Computed values

At the rev-vdW-DF2 level, the dissociation step Mo(PF<sub>3</sub>)<sub>2</sub>(a) → Mo(PF<sub>3</sub>)(a) + PF<sub>3</sub>(a) on the Si-terminated (10-11) slab of hexagonal MoSi<sub>2</sub> (remark: this method missed its lab check; only an estimate, as no saddle converged) shows an E<sub>a</sub> from the adsorbed reactant of 1.36 eV.
According to RPBE//rev-vdW-DF2, the reaction Ru(cymene)* → Ru(cyclo[C(CH(CH3)2)CHCHC(CH2)CHCH])* + H* on Ru(0001) (cymene: p-cymene) has an E<sub>a</sub> from the adsorbed reactant of 1.04 eV.